Calculated properties

Calculations on the bond-breaking step HCOOH* → CHOH* + O* on fluorine-precovered molybdenum (110), 10.7 F nm⁻² (1.12 nm² cell) with harmonic transition-state theory on rev-vdW-DF2 (remark: this method missed its lab check on clean surfaces' barriers; the layer rearranges into a higher form than its reference, and a lower one may exist; the layer has a lower arrangement that the search missed; the barrier may be far too high, as the top wasn't joined to the reactant; no saddle, as the path falls straight to the products) yield a log10 of the rate constant of the forward reaction in s⁻¹ at 200 °C of 8.1, a log10 of the rate constant of the forward reaction in s⁻¹ at 300 °C of 8.9, a log10 of the rate constant of the forward reaction in s⁻¹ at 400 °C of 9.5 and a lg(k_rev/s⁻¹) at 300 °C, site-normalised, unit coverages of -1.1.

Calculations on atomic H adsorbed on bare monoclinic WO3(001) (coverage 0.92 per nm²) with RPBE-D3//r2SCAN+rVV10 (remark: not checked against measurements; the gap nearly closes, so it's sensitive to the cell and method) yield an adsorption energy, defined as E(adsorbate/surface) − E(surface) − E(free adsorbate) of -2.73 eV and an adsorption energy relative to ½ H2 of -0.44 eV.

With rev-vdW-DF2, we obtain for cyclo[CCCHCHCH] adsorbed on Si-terminated PtSi(011) (axes b < a < c) (remark: this method missed its lab check) a reaction energy of formation from gaseous CH4 and gaseous H2 of 6.05 eV.

With rev-vdW-DF2, we obtain for As in place of one Ir atom 3.5 Å below the Si-terminated IrSi(011) surface (axes b < a < c) (remark: a whole plane shifted sideways, so it may depend on the slab's size) a height of As relative to the top atomic plane of the clean surface of -3.31 Å, an off-site displacement of As of 0.38 Å, a shortest d(As–Si) of 2.52 Å, a shortest d(As–Ir) of 2.55 Å, a Bader charge on As of -0.03 e and a largest atomic displacement in the host lattice of 0.51 Å.